DFT results

At the HSE06 hybrid DFT level, InPS2Zn2 (Cmc21) shows a calculated energy band gap of 2.5 eV.
According to r2SCAN meta-GGA, a (20-23)-oriented GeRe2Si surface (P-6m2) has a surface energy σ of 2.2 J m⁻².
According to optB86b-vdW, CsNa8Br (R3m) has a net magnetic moment μ of 0.0 μB per atom.
At the r2SCAN+U level, HfLi2NiO4 (P2/m) shows a calculated energy band gap of 3.8 eV.
At the r2SCAN meta-GGA level, MoO6Sr3 (P21/c) shows a mean atomic volume of 14 Å³ per atom.
According to r2SCAN meta-GGA, CdO6Pt3 (Cmmm) has a calculated minimum direct band gap of 0.43 eV.
At the Boltzmann equation in PET-MAD, on a structure that the potential relaxed and DFT didn't level, Co3InSnS2 (R-3m) (temperature: 300) shows a direction-averaged lattice thermal conductivity at room temperature from the phonon BTE with a machine-learning interatomic potential of 3.89 W/(m·K), a highest principal lattice thermal conductivity at room temperature from the Peierls–Boltzmann equation with a machine-learned force field of 4.51 W/(m·K), a lattice thermal conductivity along the least conductive direction at room temperature (BTE, machine-learned potential) of 2.66 W/(m·K), a lattice thermal conductivity anisotropy ratio κ_max/κ_min at room temperature (BTE, machine-learned potential) of 1.69, a κL,avg (300 K, isotopically pure, BTE, MLIP) of 3.95 W/(m·K) and an average fractional linewidth Γ/ω at room temperature from the phonon BTE with an ML potential of 2.11 %.
At the r2SCAN meta-GGA level, O10Po2Ti3 (C2/c) shows a modulus of rigidity (G) of 67 GPa and a Young's modulus E of 173 GPa.
According to HSE06 hybrid DFT, AuCuGa2Te4 (I-4) has a calculated minimum direct band gap of 0.84 eV.
At the r2SCAN+rVV10 level, a (110)-oriented CdSb4Zn surface (P41) shows a surface energy σ of 0.6 J m⁻².
At the r2SCAN, without spin-orbit coupling, over all directions level, GeSb2O5 (Cmc21) shows an electron band mass of 0.83 mₑ.
According to r2SCAN meta-GGA, a (20-21)-oriented Cu2MgSn surface (P63/mmc) has a work function Φ of 3.9 eV.
According to r2SCAN meta-GGA, GeMnO4 (Cmmm) has a mean atomic volume of 9 Å³ per atom.
At the r2SCAN meta-GGA level, a (11-2)-oriented B2Ba2HgO6 surface (C2/c) shows a surface energy σ of 0.3 J m⁻².
According to r2SCAN with spin-orbit coupling, by independent particles and with the shift to HSE06's gap, where absorption reaches 1 per μm, Al2Br4Cl2F4H14Mg2O14Zn5 (P-1) (gap: HSE06, wavelength: 589, thickness: 500) (remark: by direct transitions alone, 0.20 eV above the indirect gap) has an absorption onset (α = 1 μm⁻¹) with SOC of 3.15 eV.
According to r2SCAN meta-GGA, a (20-27)-oriented As3NNb4 surface (P63/mmc) has a surface energy σ of 1.9 J m⁻².